DFT (r2SCAN) predicts that triclinic Cu2ZnSnS3Se [P1, No. 1] has a maximum first-shell Zn–neighbour separation r_max of 2.446 Å.